Computed values

[PBEsol] Ti2TaNbO8 (Cm), Cl substituting for O (site 1 of 8), 1 in 32 (remark: doubtful: two programs disagree under PBEsol): substitution energy E_sub = 3.21 eV
[PBEsol] Mg2TiIr5B2 (P4/mbm), Cu substituting for Ir (4-fold site), 1 in 20 (remark: doubtful): substitution energy E_sub = 1.12 eV
[PET-OMat-S (machine-learned potential)] NaGaGeO4 (I-4), Cd substituting for Ga, 1 in 5: substitution energy E_sub = 3.72 eV
[HSE06] Sr2Pt4Al3Si (C222), Pb substituting for Al (4-fold site), 1 in 9: substitution energy E_sub = 1.65 eV
[PBEsol] Nb2RhCo2 intermetallic (P4/mbm), Ag_Rh, 1 in 6: substitution energy E_sub = 0.97 eV
[r2SCAN] TaPt9Ga2 intermetallic (P4/mmm), Cd_Ga, 1 in 8: substitution energy E_sub = 0.68 eV
[PBEsol] Pt7Sn intermetallic (Fm-3m), Ir_Pt (next to 12 Pt), 1 in 28: substitution energy E_sub = 0.37 eV
[SevenNet-l3i5 (machine-learned potential)] HfTiSe2Te2 (P3m1), As_Te (site 1 of 4), 1 in 12 (remark: doubtful: it includes the strain energy of another functional's geometry): substitution energy E_sub = 0.54 eV
[LDA] Y3AlC3 (yttrium aluminum carbide) (Pmma), O_C (next to 1 Al), 1 in 12 (remark: doubtful: it includes the strain energy of another functional's geometry): substitution energy E_sub = -5.24 eV
[LDA] half-Heusler VRuSb (F-43m), Mn_Ru, 1 in 8 (remark: doubtful: it includes the strain energy of another functional's geometry): substitution energy E_sub = 0.80 eV
[PBEsol] CsPbAs (cesium lead arsenide) (Cm), Ba_Cs, 1 in 12: substitution energy E_sub = -0.39 eV
[r2SCAN] Bi4Si3O12 (I-43d), Mo substituting for Si, 1 in 6: substitution energy E_sub = 5.09 eV
[r2SCAN] Rh4Sn3As (rhodium tin arsenide) (Pm), Ni_Rh (next to 1 As, 2 Rh and 5 Sn), 1 in 16: substitution energy E_sub = 0.55 eV
[LDA] Pb4SnSe2Te3 (C2/m), I substituting for Te (site 2 of 2), 1 in 9 (remark: doubtful: it includes the strain energy of another functional's geometry): substitution energy E_sub = -0.32 eV
[MACE-MPA-0 (machine-learned potential)] ZrGe2Si3N8 (Imm2), O_N (next to 1 Ge and 3 Si), 1 in 16: substitution energy E_sub = -2.44 eV
[rVV10] O1-NiO2 (P-3m1), P substituting for O, 1 in 18: substitution energy E_sub = -1.35 eV
[PET-OMat-S (machine-learned potential)] Ti4MoCu3 intermetallic (P4/mmm), Nb_Mo, 1 in 4: substitution energy E_sub = 0.56 eV
[optB88-vdW] CaGa4O7 (calcium gallium oxide) (C2/c), Ge_Ga (site 1 of 2), 1 in 8 (remark: doubtful: it includes the strain energy of another functional's geometry): substitution energy E_sub = 2.28 eV
[r2SCAN-L] PtSTe (Pm), Bi substituting for Te (site 1 of 4), 1 in 8 (remark: doubtful: it includes the strain energy of another functional's geometry): substitution energy E_sub = 0.06 eV
[LDA] IrGe4 (iridium germanide) (P3_121), Sn_Ge (site 2 of 3), 1 in 24 (remark: doubtful: it includes the strain energy of another functional's geometry): substitution energy E_sub = 0.18 eV
[PBEsol] TiMoAuAl intermetallic (Pmmm), Hf_Ti, 1 in 8: substitution energy E_sub = 0.28 eV
[BEEF-vdW] MgSn2 intermetallic (R32), Zn_Mg, 1 in 8 (remark: doubtful: it includes the strain energy of another functional's geometry): substitution energy E_sub = 0.37 eV
[HSE06] wurtz-stannite Cu2HgSiSe4, Ga_Si, 1 in 4 (remark: doubtful: it includes the strain energy of another functional's geometry): substitution energy E_sub = 0.23 eV
[r2SCAN] MgSc4Ag2Zn intermetallic (R-3m), Pb_Mg, 1 in 4: substitution energy E_sub = -1.13 eV
[r2SCAN+D3(BJ)] tetradymite-type Bi2Te2Se (R-3m), I substituting for Se, 1 in 7 (remark: doubtful): substitution energy E_sub = 0.51 eV
[PBEsol] Sc6BSe5 (C2/m), S_Se (site 3 of 3), 1 in 15: substitution energy E_sub = -0.48 eV
[LDA] Bi2Sb4STe8 (P1), As substituting for Bi (next to 2 S and 4 Te), 1 in 4 (remark: doubtful: it includes the strain energy of another functional's geometry): substitution energy E_sub = 0.76 eV
[LDA] BaRh2In9 intermetallic (P6/mmm), Hg_In (10-fold site), 1 in 18 (remark: doubtful: it includes the strain energy of another functional's geometry): substitution energy E_sub = -0.22 eV
[SevenNet-0 (machine-learned potential)] PdAl2 (Fm-3m), Zr substituting for Al, 1 in 16: substitution energy E_sub = 0.53 eV
[BLYP] rock salt CaO, In_Ca, 1 in 27 (remark: doubtful: it includes the strain energy of another functional's geometry): substitution energy E_sub = 5.04 eV
[r2SCAN] A15 Ta3Au, As_Au, 1 in 8: substitution energy E_sub = -0.75 eV
[PBEsol] famatinite-type Cu3SbSe4, Ru_Sb, 1 in 4: substitution energy E_sub = 0.73 eV